First-principles data

formula	symmetry	system	method	site spin magnetisation (Voronoi-cell integration) [electrons]
monoclinic HfO2	P21/c	F on O's site next to Nb on Hf's site, charge 0, spin 1, on the O site with 3 Hf at a mean 2.08 Å, about C1 symmetry, nucleus: Hf with 7 O at 2.05 to 2.26 Å, 3.35 Å from the atom with the most spin	DD-PBE0 on HSE06 geometries	0.007
4H-silicon carbide	-	B–Cl defect pair (BSi–ClC), 4H polytype, charge +1, spin 1/2, on the hexagonal site of C and the quasi-cubic site of Si, about C1 symmetry, nucleus: Cl with 3 Si at 2.20 to 2.48 Å and 1 B at 2.36 Å, part of the defect, 2.48 Å from the atom with the most spin	PBEsol on HSE06 geometries	0.020